Mn substituting for Mo in cubic perovskite BaMoO3 (Pm-3m) (1 in 8) was studied in EV93 (remark: doubtful), where its spin polarisation near the Fermi level equals 2.81 %.

Within revM06, a substitutional Hf impurity at the La site in tetragonal Ba1 La2 S5 Zn1 (I4/mcm) (1 out of 8) is found to have a calculated widest gap near the Fermi level of 1.709 eV, a net spin moment of the cell of 1 μB and a largest spin moment on one atom of 0.442 μB.

Within WC, monoclinic Ga2 Ge2 Y3 (C2/m) is found to have a volume of 21.6 Å³/atom.

Within AM05, orthorhombic Co1 Ni2 W1 (Ama2) is found to have a density of states within about 0.4 eV of the Fermi level of 0.806 states/eV per atom.

A neutral vacant Pt site in orthorhombic Al1 Mo5 Pt1 Ti1 (Pmm2) (relative to the pure elements, supercell of 32 atoms) was studied in OFR2 (remark: doubtful: it includes the strain energy of another functional's geometry), where its defect formation energy equals 4.19 eV.

Within HSE06, a sheet of monoclinic Mn1 Nb2 S6 (C2/m) (2 monolayers) (remark: not the ground state) is found to have a calculated band gap of 0.00 eV.

Neutral antisite Zr on the Al sublattice in tetragonal Al4 Cr2 Zr1 (I4/mmm) (periodic cell with 28 atoms) was studied in r2SCAN, where its density of states within about 0.4 eV of the Fermi level equals 0.663 states/eV per atom.

Within PBEsol, hexagonal Cs1 Po1 (P6₃/mmc) is found to have a bulk modulus of 16 GPa.

Ti2PSb (P63/mmc) was studied in HSE06, where its density of states within about 0.4 eV of the Fermi level equals 0.326 states/eV per atom.

Within MACE-MPA-0 (machine-learned potential), the (101̄1) face of hexagonal Co6 Si6 Ti1 (P6/mmm) (slab thickness = 10.9 Å) is found to have a surface energy of 2.10 J/m2.

Within HSE12s, the (112̄0) face of rhombohedral Li2 Na2 P2 Sr1 (R3̄m) (slab thickness = 11.1 Å) is found to have a calculated band gap of 1.49 eV.

Within PBEsol, a neutral Pd-on-Zn antisite (8-fold site) in HfPdZn4 (P4/mmm) (24-atom cell, from the pure elements) is found to have a defect formation energy of -0.37 eV.